DFT results

Q: What does r2SCAN give for the (130) CaNiGa₂ surface (Cmcm, #63) (no spin)?
A: The work function is 3.6 eV.